Simulation summary

| Formula | Symmetry | Method | Remark | m_h* (harmonic average over directions) [m₀] |
|---|---|---|---|---|
| AgZnScSe3 | Cm | DFT-PBEsol | doubtful | 0.835 |